First-principles data

3C-SiC (F-43m, cubic), +3% biaxial strain parallel to (001), zero out-of-plane strain by DFT (PBEsol) -> ΔE vs. the undeformed cell 28.29 meV per atom, ⟨σ∥⟩ (tension positive) 14.06 GPa
ZrSn3S8 (C2/m, monoclinic), -0.5% strain applied along the [010] axis by PBE+D3(BJ) -> ΔE vs. the undeformed cell 0.221 meV per atom, uniaxial stress (+ tensile, − compressive) -0.603 GPa
SiGe3 (P3m1, trigonal), +2% isotropic strain within the (0001) plane by DFT (PBE) -> ΔE vs. the undeformed cell 9.027 meV per atom, ⟨σ∥⟩ (tension positive) 3.023 GPa
Ta2NbN3 (Imm2, orthorhombic), +1.2% isotropic strain within the (001) plane by MACE-MPA-0 (machine-learned potential) -> ΔE vs. the undeformed cell 4.626 meV per atom, ⟨σ∥⟩ (tension positive) 5.315 GPa
Mg2Zn3O5 (R-3m, rhombohedral), +2% strain applied along the [11-20] axis by rigid-ion Morse (force field) -> ΔE vs. the undeformed cell 3.016 meV per atom, uniaxial stress (+ tensile, − compressive) 5.149 GPa
portlandite CaH2O2, +4.5% biaxial strain parallel to (0001), zero out-of-plane strain by PBE+D3(BJ) -> ΔE vs. the undeformed cell 15.96 meV per atom, ⟨σ∥⟩ (tension positive) 5.375 GPa
Al5PAs4 (R3m, rhombohedral), +2% isotropic strain within the (0001) plane by PET-OMAD-S (machine-learned potential) -> ΔE vs. the undeformed cell 8.317 meV per atom, ⟨σ∥⟩ (tension positive) 2.905 GPa
HfSTe, 2D form, both in-plane lattice constants changed by +0.75% by DFT (PBE) -> ΔE vs. the undeformed cell 1.309 meV per atom, average in-plane stress (tensile positive) 0.735 N/m
tetragonal BiOCl, +1.5% strain applied along the [110] axis by PBE+D3(BJ) -> ΔE vs. the undeformed cell 1.620 meV per atom, uniaxial stress (+ tensile, − compressive) 1.925 GPa
BaCaTi2O6 (P4/mmm, tetragonal), +2% strain applied along the [001] axis by r²SCAN+SOC -> ΔE vs. the undeformed cell 4.002 meV per atom, uniaxial stress (+ tensile, − compressive) 5.164 GPa
SnSi11 (P-4m2, tetragonal), +2% isotropic strain within the (001) plane by GFN1-xTB (tight binding) -> ΔE vs. the undeformed cell 6.605 meV per atom, ⟨σ∥⟩ (tension positive) 2.272 GPa
Sn3Se2Te (P-3m1, trigonal), +1.5% isotropic strain within the (0001) plane by SevenNet-0 (machine-learned potential) -> ΔE vs. the undeformed cell 1.619 meV per atom, ⟨σ∥⟩ (tension positive) 0.575 GPa
RuNiCl6, 2D form, both in-plane lattice constants changed by -1% by MACE-MPA-0 (machine-learned potential) -> ΔE vs. the undeformed cell 1.203 meV per atom, average in-plane stress (tensile positive) -0.492 N/m
Ge2CO6 (C2, monoclinic), -0.8% isotropic strain within the (001) plane by SevenNet-l3i5+D3(BJ) (machine-learned potential) -> ΔE vs. the undeformed cell 0.506 meV per atom, ⟨σ∥⟩ (tension positive) -0.897 GPa
Ti7NiSi8 (Cm, monoclinic), -4.5% biaxial strain parallel to (001), zero out-of-plane strain by SevenNet-l3i5 (machine-learned potential) -> ΔE vs. the undeformed cell 73.49 meV per atom, ⟨σ∥⟩ (tension positive) -19.71 GPa
wurtzite ZnO (P63mc), +1.5% biaxial strain in the (0001) plane, other dimensions held by DFT (PBE) -> ΔE vs. the undeformed cell 4.763 meV per atom, ⟨σ∥⟩ (tension positive) 4.126 GPa
cubic ScN, +3% biaxial strain parallel to (111), zero out-of-plane strain by DFT (PBE) -> ΔE vs. the undeformed cell 30.05 meV per atom, ⟨σ∥⟩ (tension positive) 13.36 GPa
PdNi2 (Immm), +0.75% uniaxial strain along [001] by MEAM (force field) -> ΔE vs. the undeformed cell 0.355 meV per atom, uniaxial stress (+ tensile, − compressive) 1.204 GPa
GaAlN2 (P3m1, trigonal), +2% isotropic strain within the (11-20) plane by SevenNet-0 (machine-learned potential) -> ΔE vs. the undeformed cell 9.613 meV per atom, ⟨σ∥⟩ (tension positive) 6.832 GPa
MgBiVO5 (P21/c, monoclinic), +1.6% isotropic strain within the (001) plane by PET-OMat-S (machine-learned potential) -> ΔE vs. the undeformed cell 2.888 meV per atom, ⟨σ∥⟩ (tension positive) 1.954 GPa
TaMoS2Se2 (P-6m2), -1.5% biaxial strain in the (0001) plane by PBE+D3(BJ) -> ΔE vs. the undeformed cell 7.139 meV per atom, ⟨σ∥⟩ (tension positive) -3.782 GPa
ZnSnPAs (Pmm2, orthorhombic), ε = +1% along [010], all other strain components zero by DFT (PBE) -> ΔE vs. the undeformed cell 0.801 meV per atom, uniaxial stress (+ tensile, − compressive) 1.115 GPa
rocksalt TiN (Fm-3m, cubic), -1.5% isotropic strain within the (001) plane by MEAM (force field) -> ΔE vs. the undeformed cell 9.887 meV per atom, ⟨σ∥⟩ (tension positive) -11.49 GPa
Co2Cu3 (R-3m, rhombohedral), -1.5% isotropic strain within the (0001) plane by EAM (force field) -> ΔE vs. the undeformed cell 5.226 meV per atom, ⟨σ∥⟩ (tension positive) -5.087 GPa